Computed values

Task: estimate the HSE06 result for orthorhombic AlIn2GaAs2P2 (No. 35) (remark: doubtful: it includes the strain energy of another functional's geometry).
Answer: alloy formation enthalpy from the P-42m parent compounds AlIn2GaAs4 and AlIn2GaP4 6.508 meV/atom

Task: estimate the r²SCAN result for monoclinic AlIn2GaAs3P (No. 8).
Answer: alloy formation enthalpy from the P-42m parent compounds AlIn2GaAs4 and AlIn2GaP4 4.780 meV/atom